Hg$_{3}$Se$_{2}$Cl$_{2}$ (#199), Hg$_{i}$; r2SCAN+rVV10 with HSE06 band edges (remark: further charges may be stable); (0/2+) transition level above the valence band: 2.06 eV; (0/2+) transition level below the conduction band: 0.83 eV